Calculated properties

| Formula | Symmetry | Theory | Incompressibility [GPa] |
|---|---|---|---|
| KCd2AlS4 | I-42m | PBEsol | 40 |
| Ru2Ni | I4/mmm | PBEsol | 288 |
| HfPt2O6 | P-31m | PBEsol | 225 |
| Mg3Cu6Al2Ga | C2/m | PET-OMAD-S (machine-learned potential) | 91 |
| Pb5Au2O8 | I4/mmm | PBEsol | 97 |
| ordered HgS0.8Se0.2 | I-4 | PET-OMAD-S (machine-learned potential) | 56 |
| HfNbCu | P4/nmm | HSE06 | 138 |
| CaLaAgGa | F-43m | PET-OMat-S (machine-learned potential) | 46 |